DFT results

Task: estimate the PBEsol result for Co3Mn in No. 187 (remark: doubtful).
Answer: density 9.495 g/cm³, mean distance to the nearest neighbour 2.401 Å, lattice constant a 2.447 Å, lattice constant c 7.813 Å and mean distance from the Mn site to its 12 nearest neighbours 2.420 Å

Q: What does r2SCAN give for TaCr2C2 in No. 166?
A: The density is 9.769 g/cm³, the mean distance to the nearest neighbour is 2.018 Å, the lattice constant a is 2.976 Å, the lattice constant c is 20.54 Å and the mean distance from the Cr site to its 3 nearest neighbours is 1.969 Å.

Q: What does r2SCAN give for NbNi2Ag3Al2 in No. 156?
A: The density is 7.921 g/cm³, the mean distance to the nearest neighbour is 2.530 Å, the lattice constant a is 4.227 Å, the lattice constant c is 7.965 Å and the mean distance from the Ag site to its first shell of neighbours is 2.764 Å.

Task: estimate the PBEsol result for Ce2NiRh5B2 in No. 139.
Answer: density 10.13 g/cm³, mean distance to the nearest neighbour 2.230 Å, lattice constant a 5.916 Å, lattice constant c 8.199 Å and mean distance from the Ni site to its 2 nearest neighbours 1.985 Å

Task: estimate the r2SCAN result for Sn3Cd3SSe5 in No. 156.
Answer: density 4.823 g/cm³, mean distance to the nearest neighbour 2.713 Å, lattice constant a 4.299 Å, lattice constant c 24.10 Å and mean distance from the Sn site to its 4 nearest neighbours 2.892 Å

Task: estimate the r2SCAN result for Y2PdGe6 in No. 38.
Answer: density 6.644 g/cm³, mean distance to the nearest neighbour 2.590 Å, lattice constant a 4.092 Å, lattice constant b 4.013 Å, lattice constant c 21.91 Å and mean distance from the Pd site to its 5 nearest neighbours 2.464 Å

When Cu2SnS3 (ZnS type, F-43m) is measured, the density is 4.74 g/cm³ (directly measured, not X-ray).
Task: estimate the PBEsol result for Cu2SnS3 (dicopper tin trisulfide) in No. 164.
Answer: density 5.790 g/cm³, mean distance to the nearest neighbour 2.500 Å, lattice constant a 3.618 Å, lattice constant c 8.652 Å and mean distance from the Cu site to its 6 nearest neighbours 2.474 Å

Q: What does r2SCAN give for Co2PtAl4 in No. 160 (R3m order with 75% unlike pairs)?
A: The density is 7.384 g/cm³, the mean distance to the nearest neighbour is 2.428 Å, the lattice constant a is 4.075 Å and the lattice constant c is 39.48 Å.

Task: estimate the r2SCAN result for ZnY2Pd3 in No. 123 (+2% biaxial strain in the (001) plane).
Answer: density 8.018 g/cm³

Q: What does r2SCAN give for Bi2AlS4Cl in No. 12?
A: The density is 5.378 g/cm³, the mean distance to the nearest neighbour is 2.567 Å, the lattice constant a is 12.14 Å, the lattice constant b is 3.769 Å, the lattice constant c is 9.397 Å and the β of the conventional cell is 119.0 °.

Q: What does PBEsol give for Ir5Al in P4/mmm?
A: The density is 18.96 g/cm³, the mean distance to the nearest neighbour is 2.644 Å, the lattice constant a is 3.296 Å, the lattice constant c is 7.963 Å and the mean distance from the Ir site to its 10 nearest neighbours is 2.676 Å.

Task: estimate the HSE06 result for MgCd3Zn2Te6 in No. 8.
Answer: density 5.288 g/cm³, mean distance to the nearest neighbour 2.732 Å, lattice constant a 23.52 Å, lattice constant b 4.518 Å, lattice constant c 7.434 Å and β of the conventional cell 90.02 °